Q: What does HSE06 hybrid DFT give for LiMgP (space group P4/nmm)?
A: The energy of formation is -0.84 eV/atom.